## NiInGe (space group F-43m)
PBEsol results
energy of formation: -0.16 eV/atom

## BaSF6 (space group C2)
LDA results
theoretical smallest direct gap: 4.431 eV

## scandium(III) sulfide (space group No. 12)
optB88-vdW results
volume: 20.8 Å³/atom

## BaSrCrTaO6 (space group F-43m)
mBJ results
remark: not the ground state
net moment: 0.30 μB/atom

## Bi4As2Se3O (space group No. 8)
PBEsol results
shear modulus (Hill average): 16.52 GPa
Young's modulus (Hill average): 42.96 GPa
Poisson's ratio (Hill average): 0.300
longitudinal speed of sound in a polycrystal: 2.694 km/s
transverse speed of sound in a polycrystal: 1.438 km/s

## La6N2Se3S (space group No. 5)
PET-OMat-S (machine-learned potential) results
energy of formation: -1.76 eV/atom

## HfZrNb2Si2 (space group No. 107)
MS0 results
theoretical band gap: 0.00 eV

## Au2In3Sb (space group No. 115)
PET-OMat-S (machine-learned potential) results
lowest optical phonon at the zone centre (negative if imaginary): 35.32 cm⁻¹

## BSF (space group No. 38)
r2SCAN+D3(BJ) results
theoretical smallest direct gap: 3.326 eV

## Ga3PSb2 (space group No. 119), at 1.5 GPa
M06-SX results
theoretical smallest direct gap: 1.020 eV

## CdHg3Zn4S8 (space group P3m1)
PBEsol results
hole mass (harmonic mean over directions): 0.230 m_e
shear modulus (Hill average): 22.58 GPa
Young's modulus (Hill average): 60.89 GPa
elastic constant C11: 93.37 GPa
elastic constant C12: 51.63 GPa

## Na3Ba3P2Sb (space group No. 189)
PBEsol results
hole mass (harmonic mean over directions): 0.294 m_e
shear modulus (Hill average): 23.39 GPa
Young's modulus (Hill average): 57.00 GPa
elastic constant C11: 57.90 GPa
elastic constant C12: 16.86 GPa